DFT results

Calculations on rhombohedral Sb₄Te₂S (R3̄m, No. 166) with rVV10 yield a minimum optical phonon frequency ω_min at the Γ point (imaginary modes negative) of 26.90 1/cm.